First-principles data

1. orthorhombic MoN (molybdenum mononitride) [Pnma], Fe diffusion via vacancies, on Mo's site, paired with a vacancy of Mo, axes b < c < a: optB86b-vdW on r²SCAN geometries (remark: not checked against measurements; the perfect host can distort, which makes this less sure; activation energies built on it missed their lab check) E$_{m}$ along [010] 2.29 eV, upper bound on the migration barrier within the (100) plane 2.74 eV, upper bound on the 3D migration barrier 3.11 eV, highest transition-state energy among the impurity hops, referenced to the ground-state impurity–vacancy complex 1.20 eV
2. cubic Al (aluminium) [Fm$\bar{3}$m], Cu diffusion via vacancies, on Al's site, paired with a vacancy of Al: optB86b-vdW on r²SCAN geometries (remark: not checked against measurements) migration barrier in all three dimensions 0.51 eV, highest transition-state energy among the impurity hops, referenced to the ground-state impurity–vacancy complex 0.51 eV, E$_{b}$(solute–vacancy), with E$_{b}$ > 0 for attraction -0.05 eV
3. transport of a substitutional Cl atom with an accompanying vacancy on the Rh sublattice along the Σ3 (112)[1$\bar{1}$0] symmetric tilt grain boundary of CsCl-prototype RhAl: RPBE (remark: not checked against measurements) activation energy for migration along [1$\bar{1}$0] 3.92 eV
4. orthorhombic TiSi (titanium monosilicide) [Pnma], interstitial Os diffusion, axes b < c < a: DFT (r2SCAN) (remark: not checked against measurements) E$_{m}$ along [010] 1.49 eV, migration barrier in all three dimensions 1.76 eV, transition-state solution energy of Os, highest saddle, vs. elemental bulk Os 5.71 eV
5. hexagonal Pd$_{2}$Si (dipalladium silicide) [P$\bar{6}$2m], interstitial Au diffusion: RPBE on r²SCAN geometries (remark: not checked against measurements; the whole cell distorts, so it may depend on the cell's size) E$_{m}$ in the (001) plane 3.07 eV, upper bound on the 3D migration barrier 3.18 eV, transition-state solution energy of Au, highest saddle, vs. elemental bulk Au 3.69 eV
6. hexagonal TaN (tantalum(III) nitride) [P$\bar{6}$m2], interstitial Re diffusion: PBEsol on r²SCAN geometries (remark: not checked against measurements) E$_{m}$ in the (001) plane 1.33 eV, migration barrier in all three dimensions 2.89 eV, transition-state solution energy of Re, highest saddle, vs. elemental bulk Re 15.10 eV
7. transport of a substitutional S atom with an accompanying vacancy on the Ir sublattice along the Σ3 (112)[1$\bar{1}$0] symmetric tilt grain boundary of CsCl-prototype IrAl: DFT (r2SCAN) (remark: not checked against measurements; a lower path may exist) activation energy for migration along [1$\bar{1}$0] 4.05 eV
8. diffusion of the pair of substitutional Co and a vacancy on Ru sites in bulk CsCl-type RuAl: RPBE (remark: not checked against measurements) migration activation energy 2.03 eV
9. diffusion of the pair of substitutional Cu and a vacancy on Ni sites along the (011) twin boundary in MnP-type NiSi: DFT (r2SCAN) (remark: not checked against measurements) activation energy for migration along [100] 2.25 eV, activation energy for migration along [01$\bar{1}$] 2.25 eV, minimum migration barrier over directions, relative to the bulk value -0.25 eV, migration barrier in the easiest direction minus the bulk's, plus the segregation energy -0.75 eV
10. cubic Mo$_{3}$Si (trimolybdenum silicide) [Pm$\bar{3}$n], interstitial Ag diffusion: RPBE on r²SCAN geometries (remark: not checked against measurements) migration barrier in all three dimensions 1.16 eV, transition-state solution energy of Ag, highest saddle, vs. elemental bulk Ag 8.81 eV, ΔE (true interstitial − most stable form, on a host atom's site) 0.06 eV, interstitial migration energy E$_{m}$ along a path that never takes a substitutional site 1.26 eV
11. zinc-blende boron nitride, interstitial Ta diffusion, path: the lowest for long-range travel, charge +2: hybrid DFT (HSE06) (remark: not checked against measurements) migration barrier E$_{m}$ 2.40 eV, volume of migration, defined as +∂E$_{m}$/∂p 0.9 Å^3, biaxial strain sensitivity of the activation energy for migration, (001) plane, tension positive, signed minimum over orientations -58 meV/%, strain derivative of the migration barrier for biaxial strain in the (001) plane (tensile positive), maximum over orientations 0 meV/%, min. dE_m/dε over orientations (uniaxial stress ∥ [110], tensile ε > 0) -183 meV/%, upper limit over orientations of the slope of hopping barrier versus tensile strain, uniaxial loading along [110] 139 meV/%
12. cubic TiN (titanium(III) nitride) [Fm$\bar{3}$m], Rh diffusion via vacancies, on N's site, paired with a vacancy of N: RPBE on r²SCAN geometries (remark: not checked against measurements; activation energies built on it missed their lab check) migration barrier in all three dimensions 2.99 eV, highest transition-state energy among the impurity hops, referenced to the ground-state impurity–vacancy complex 0.97 eV
13. hexagonal Ti$_{2}$AlC [P6$_{3}$/mmc], Sn diffusion via vacancies, on Al's site, paired with a vacancy of Al: PBEsol on r²SCAN geometries (remark: not checked against measurements; activation energies built on it missed their lab check) E$_{m}$ in the (001) plane 0.87 eV, highest transition-state energy among the impurity hops, referenced to the ground-state impurity–vacancy complex 0.80 eV
14. Ta4N5 [I4/m], Cr migration by the interstitial mechanism: optB86b-vdW on r²SCAN geometries (remark: not checked against measurements; a lower path may be missing) E$_{m}$ along [001] 4.76 eV, upper bound on the 3D migration barrier 5.34 eV, transition-state solution energy of Cr, highest saddle, vs. elemental bulk Cr 6.10 eV
15. cubic Ag (metallic silver) [Fm$\bar{3}$m], migration of the $\mathrm{Mo_{Ag}}$–$\mathrm{V_{Ag}}$ pair, path: the lowest for long-range travel: RPBE migration barrier E$_{m}$ 0.86 eV
16. hexagonal VN (vanadium(III) nitride) [P$\bar{6}$m2], Re diffusion via vacancies, on V's site, paired with a vacancy of V: DFT (r2SCAN) (remark: not checked against measurements; activation energies built on it missed their lab check) E$_{m}$ along [001] 3.25 eV, upper bound on the 3D migration barrier 4.41 eV, highest transition-state energy among the impurity hops, referenced to the ground-state impurity–vacancy complex 3.25 eV